crystal & symmetry & functional & result \\
\hline
Hf$_{2}$Co$_{3}$Si$_{4}$ & Cmce & DFT (r2SCAN) & E$_{form}$ -0.7 eV atom⁻¹ \\
C$_{14}$H$_{14}$O$_{3}$S & P$\bar{1}$ & r2SCAN+rVV10 & electron DOS mass m$_{de}$ 13 mₑ; CB effective density of states at 300 K 1.2e+21 cm^-3; spacing of the two lowest CBs 0.05 eV; hole eff. mass 20 mₑ; density of states effective mass of holes 9.9 mₑ; valence band effective density of states N$_{v}$ at 300 K 7.8e+20 cm^-3 \\